DFT results

r2SCAN+SOC predicts that the (001) face of InY₅Te₄ (I4/m) (9.1 Å slab) has a work function of 3.13 eV.
MS-B86bl predicts that the (001) face of Sc₃SeS₂ (Immm) (11.1 Å slab) has a work function of 2.64 eV.